Mo (Im-3m), B-O pair (interstitial B and interstitial O), 108-site supercell, 2.84 Å apart, sharing 2 host neighbours, B beside 6 Mo, O beside 4 Mo | RPBE on rescaled r2SCAN geometries (remark: not checked against measurements; the interaction reaches far, so further shells and periodic images may matter) | binding energy E_b (positive values indicate an attractive interaction) 0.361 eV
NiSi (Pnma), pair of substitutional Al on the Si site and off-centre substitutional N on the Ni site, MnP prototype, 96 sites in the supercell, d = 1.90 Å, site distance 2.26 Å, common host neighbours: 1, 2 Si + 1 Ni around N | PBEsol on rescaled r2SCAN geometries (remark: not checked against measurements; may include binding to the vacancy beside N; the interaction reaches far, so further shells and periodic images may matter) | binding energy E_b (positive values indicate an attractive interaction) 0.375 eV